Formula  Symmetry  Method  Calculated E_g^dir [eV]  Hole effective mass m_h* harmonically averaged over directions [m0]
monoclinic lead tin zinc sulfide (Pb2SnZnS4)  Pm  HSE  2.466  0.639